According to r2SCAN, Ca4Al2N (I41/amd) has a cell volume per atom of 24 Å³ per atom. At the r2SCAN level, LiIr4Al3 (I4/mmm) shows a cell volume per atom of 13 Å³ per atom. At the r2SCAN+U+rVV10 level, inverse spinel NiAl2O4 (Imma) shows a cell volume per atom of 9 Å³ per atom. At the r2SCAN level, Co3RuGa4 (Pmmm) shows a cell volume per atom of 12 Å³ per atom.